With PBEsol, we obtain for intermetallic Sc$_4$Pd$_2$Ag [R-3m] an average volume per atom of 19.7 Å³ per atom.